Task: estimate the r2SCAN meta-GGA result for monoclinic Y2Co2SnGeC (space group Cm).
Answer: Co-projected spin moment magnitude from a calculation with spin-orbit coupling 0.78 Bohr magnetons

Q: What does r2SCAN meta-GGA give for Hf4MnIn3 (space group P4/mmm)?
A: The real part ε1 of the complex permittivity for 633 nm light is 2.9 and the dielectric loss factor ε″ at 633 nm wavelength is 17.

Task: estimate the r2SCAN meta-GGA result for tetragonal Ni2Pt3Au (space group P4/mmm).
Answer: Ni-projected spin moment magnitude from a calculation with spin-orbit coupling 1.01 Bohr magnetons and net spin moment μS from a spin-orbit calculation 2.81 μB per formula unit

Q: What does r2SCAN meta-GGA give for orthorhombic Zn(OH)F (space group Pnma)?
A: The F 2p orbital occupancy per atom is 5.8 and the VBM-referenced center of mass of the occupied F 2p partial DOS is -3.88 eV.

Q: What does r2SCAN meta-GGA give for tetragonal Au4Zn (space group I4/m)?
A: The DOS at EF with SOC is 0.29 per eV per atom.

Task: estimate the r2SCAN+rVV10 result for monoclinic La4SbTe2S (space group P2/m).
Answer: mean La Bader volume 24.3 Å3, mean Sb Bader volume 41.9 Å3, mean Te Bader volume 42.7 Å3 and mean S Bader volume 30.5 Å3

Q: What does r2SCAN+U give for monoclinic MnFeV4O12 (space group C2)?
A: The atomic volume is 13.8 A^3/atom.

Q: What does r2SCAN meta-GGA give for monoclinic ZrPtZn11 (space group C2/m)?
A: The shear modulus of elasticity is 57.5 GPa, the Young's modulus of elasticity is 148 GPa, the negative ratio of transverse to axial strain is 0.29, the ρ is 8.70 g/cm3, the incompressibility K is 116 GPa and the elastic anisotropy index Aᵁ is 0.23.